We ran DFT (PBEsol) on the band of the bend of OH bonded to Si (the lower in wavenumber of 2 such; one mode per cell) at the reacting site after the step O-Ru(EtCp)* + N2H4 → O-Ru(NHNH2)* + EtCpH (earlier: Ru(EtCp)(dmpd) binds at O-H and loses dmpd as Hdmpd; dmpd = 2,4-dimethylpentadienyl) on SiO₂(101) (α-cristobalite, 4.9 single silanols/nm²) (A_cell = 1.6 nm²) (remark: not checked against measurements; the product may have lower forms) and found that its absolute IR intensity A per cell (E-field perpendicular to the surface) is 8.4 km/mol.

We ran r2SCAN+rVV10 on the reaction Si-O + NH3 → Si-NH2 + H-O of one molecule with one Si-O bond in HfSiO₄ (amorphous) (at one 1.59 Å bond picked as typical, with the attacked Si bonded to 4 O, and the leaving O to 1 Si and 1 Hf at an angle of 157° to the bond, before the molecule comes) (remark: a learned potential made the glass) and found that its Bader charge on the attacked Si atom is 3.24 e and its Bader charge on the leaving O atom is -1.49 e.

When an O atom (bonded to C, and to Zr of the surface; O-C 1.16 Å, O-surface Zr 2.49 Å; one of 2 alike) of intact adsorbed dicobalt hexacarbonyl tert-butylacetylene on bare monoclinic ZrO2(-111) (coverage 0.75 per nm²) is calculated with r2SCAN+rVV10 (remark: at best metastable, as a reacted form is lower), the z − z(top heavy atom of the adsorbate-free surface) is 1.3 Å.

We ran PBE0-D3(BJ)/SMD//B3LYP-D4 on Si–O bond cleavage in Si(OSiH₃)₂(OH)-OSiH₃ (a cluster model of SiO₂) by H₃PO₄ together with H₃O⁺ in aqueous solution (3 extra explicit H2O, [preassociated etchant] = 1 M, associative mechanism) (remark: this method missed its lab check; in ωB97M-V/SMD it lies below a neighboring minimum, so is no barrier from that side) and found that its Gibbs free energy change from the isolated reactants to transition state 3 (silicon–oxygen bond scission) at 25 °C is 72.5 kJ/mol.

We ran r2SCAN meta-GGA on a Zn atom (bonded to 6 O at 1.98 to 2.47 Å) in amorphous Ga-Zn oxide (Ga:Zn = 2:1) (defect-free, quenched sample 3) (remark: such values missed their lab check; a learned potential made the glass) and found that its ⁶⁷Zn NMR quadrupolar coupling parameter C_Q is 19.4 MHz and its electric field gradient asymmetry parameter is 0.62.

When CH at the S site of a free-standing CdI2-type (1T) ZrS₂ monolayer is calculated with HSE06 hybrid DFT (remark: such values missed their lab check), the (−/+) charge transition level above the VBM is 0.97 eV, the (−/+) charge transition level below the CBM is 1.09 eV and the Fermi-level position of the +1/-1 charge-state transition, with the vacuum level as zero is -6.14 eV.

When a free-standing (211) film of 5 cation layers cut from antipolar orthorhombic (Pbca) Hf0.5Zr0.5O2 (indexed on a 10.0 × 5.2 × 5.1 Å cell, Hf and Zr in alternate planes, at +1.5% biaxial strain, bare) is calculated with PBEsol on r2SCAN+rVV10 geometries (remark: not checked against measurements; it may have no barrier to the lower form; only metastable), the specific surface energy (mean of both faces, relative to the equally strained crystal) is 1.31 J/m^2, the total energy minus that of the strain-free bulk P21/c structure is 440.5 meV per cation and the abs. face-to-face vacuum-level offset is 0.04 eV.

When the reaction N-H* + CoCp(CO)2 → N-Co(CO)2* + CpH (first ligand exchange) on β-Si₃N₄(0001) substrate with reactive-site densities of 6.0 NH₂/nm² and 6.0 NH/nm² (lateral cell area of 1.50 nm²) is calculated with HSE06-D3(BJ)//r2SCAN+rVV10 (remark: r2SCAN+rVV10 missed its lab check on barriers; the path ends above the lowest product, and the step's own rise may be far lower), the Ea,overall incl. desorption (largest energy increase from any state to a later one) is 2.33 eV.

When an O atom (bonded to 3 In; 1.93 Å from the defect) at interstitial H (charge -1; as a hydroxyl; nearest metals Zn at 2.4 Å, Zn at 2.5 Å, In at 2.7 Å, In at 2.8 Å and In at 3.0 Å) in amorphous indium-zinc oxide (2:1 In:Zn) is calculated with r2SCAN meta-GGA (remark: such values missed their lab check; a learned potential made the glass; metals trap two of the electrons, and in HSE06 such forms are almost never as stable as charge +1; includes a lasting rearrangement of the glass), the ¹⁷O quadrupole coupling constant (C_Q) is 3.31 MHz and the electric field gradient asymmetry parameter is 0.41.

We ran r2SCAN+rVV10 on one Xe atom in amorphous TiSi2O6 (at one cell's bottleneck, in a ring of 4 Ti, 4 Si and 8 O atoms, centred 1.49 Å from the nearest atom of the undisturbed glass, closest contact Xe to O 2.76 Å) (remark: a learned potential made the glass; bonds of the glass change) and found that its hop length is 6.7 Å, its max net atomic shift over the hop (glass atoms only) is 0.7 Å, its saddle-point energy of that single hop relative to its higher-energy endpoint (lower-precision settings) is 1.94 eV and its ETS − E(deeper site) for that single hop at coarser settings is 2.20 eV.

When a suspended 0.82 nm diameter [0001]-oriented nanowire of Al₃Pd₂ (space group P3̄m1, No. 164) (wire stoichiometry Al₁₀Pd₇, 17 atoms in the 1D unit cell) is calculated with r2SCAN meta-GGA, the density of states at the Fermi level is 0.362 states/(eV atom).

When the aqueous cleavage of the Si-O bond of Si(OSiH3)(OH)2-OH (a cluster model of SiO2) by HF2⁻ with NH4⁺ (3 further explicit waters, etchant at 1 mol/L, its parts already together, associative path) is calculated with ωB97M-V/C-PCM//B3LYP-D4 (remark: this method missed its lab check), the ΔGRC relative to isolated reactants (T = 25 °C) is 10.0 kJ/mol, the G_rel of the Si–F bond-forming, H-transfer transition state TS1 (25 °C, zero at separated reactants) is 47.1 kJ/mol, the ΔG(INT1, adduct) at 25 °C relative to separated reactants is 32.8 kJ/mol, the Gibbs free energy of the second intermediate (adduct) relative to the separated reactants at 25 °C is 27.0 kJ/mol, the Gibbs energy of the third reaction intermediate (adduct) minus the summed Gibbs energies of the individual reactants at 25 °C is 29.3 kJ/mol and the Gibbs free energy change from the isolated reactants to transition state 3 (silicon–oxygen bond scission) at 25 °C is 34.7 kJ/mol.

When the reaction Ni(tmeda)Cl2* + SiH3* → Ni(tmeda)Cl* + SiH3Cl* on Ni/Si-terminated NiSi(010) (axes b < a < c) (tmeda: tetramethylethylenediamine) is calculated with harmonic transition-state theory on r2SCAN+rVV10//rev-vdW-DF2 (remark: the same calculation in rev-vdW-DF2 missed its lab check on barriers; a pose with a barely broken bond is lower; the path may rise further; only an estimate, as no saddle converged), the log₁₀(k1/s⁻¹), forward step, per site with θ = 1 for each adsorbed reactant, T = 200 °C is 8.8, the log₁₀(k1/s⁻¹), forward step, per site with θ = 1 for each adsorbed reactant, T = 300 °C is 9.4 and the log₁₀(k1/s⁻¹), forward step, per site with θ = 1 for each adsorbed reactant, T = 400 °C is 9.8.

We ran HSE06 on r2SCAN geometries on an O atom (bonded to 3 Ga; 2.96 Å from the defect) at interstitial H (charge +1; as a hydroxyl; nearest metals Ga at 2.3 Å, In at 2.5 Å, In at 2.5 Å, Ga at 2.6 Å and Ga at 2.8 Å) in amorphous In-Ga-Zn oxide (In:Ga:Zn = 1:4:1) (remark: such values missed their lab check; a learned potential made the glass) and found that its ¹⁷O quadrupole coupling constant (C_Q) is 6.09 MHz.

We ran LAK on r2SCAN geometries on an H atom (neighbours In at 1.74 Å (which has 4 O), In at 1.93 Å (4 O); nearest O at 2.26 and 2.33 Å) at an O vacancy holding one H (charge -1; as H on metal; the missing O was bonded to 3 In; nearest metals In at 1.7 Å, In at 1.8 Å, In at 2.2 Å, Zn at 3.1 Å and In at 3.2 Å) in a-InGaZnO₄ (remark: such values missed their lab check, which had only other elements; a learned potential made the glass; it may ionize in a larger cell; metals trap two of the electrons, and in HSE06 such forms are almost never as stable as charge +1) and found that its NQCC C_Q for ²H is 0.083 MHz and its electric field gradient asymmetry parameter is 0.09.

We ran r2SCAN with a full core hole on an O atom (of a hydroxyl; neighbours Ga at 2.03 Å (which has 5 O), Zn at 2.04 Å (4 O), In at 2.16 Å (6 O); H at 0.994 Å; 0.99 Å from the defect) at interstitial H (charge +1; as a hydroxyl; nearest metals Zn at 2.4 Å, Ga at 2.5 Å, In at 2.7 Å, Zn at 2.8 Å and Zn at 2.9 Å) in In-Ga-Zn oxide (amorphous, 1:2:1 metal atomic ratio) (broadened by 1 eV, energy scale aligned to the experimental peak of ZnO) (remark: not checked against measurements; a learned potential made the glass) and found that its maximum cross-section σ_max of the 1st of 3 O K-edge absorption peaks is 1.10 Mb, its oxygen K-edge photoabsorption cross section at peak 2 of 3 is 1.38 Mb and its O K-edge XANES peak cross-section (peak 3 of 3) is 1.06 Mb.